Crystal, System, Method, Remark, Length of the new N-Zn bond in the product [Å]
"fluorinated wz-ZnO(10-10), 11.9 F nm⁻²", "ligand transfer F* + Si(CH3)3(NMe2) → NMe2* + SiF(CH3)3, which hands NMe2 to a top Zn atom (originally bonded to 4 F and 1 O), 1.34 nm² supercell", r2SCAN+rVV10, "the surface is metastable, as it has a lower form", 1.99